DFT results

SrCa3Pb2Te6 (C2/m) by r²SCAN+rVV10 -> E_hull 20 meV per atom, atomization energy per atom 3.93 eV per atom, calculated density 5.69 g/cm3, SOC-corrected formation energy -1.406 eV per atom